DFT results

1. C on O's site with added H near the interface of amorphous HfO2 on amorphous InGaZn4O7, 3.7 Å into the amorphous InGaZn4O7 from interface 1: TASK (remark: one site in one model; a metastable level in HSE06; the glass itself may hold the carrier; includes a wider rearrangement of the stack; the same calculation in HSE06 missed its lab check) (+4/+3) charge transition level above the a-InGaZn4O7 VBM 0.69 eV
2. near-interface N_O in an a-Al2O3/a-InGaZn4O7 stack, interface 1, depth 0.0 Å into a-Al2O3, CN(Al) = 2, CN(Zn) = 2: r2SCAN (remark: one site in one model; a metastable level in HSE06; the glass itself may hold the carrier; includes a wider rearrangement of the stack; the same calculation in HSE06 missed its lab check) (+2/-1) charge transition level above the a-InGaZn4O7 VBM 0.68 eV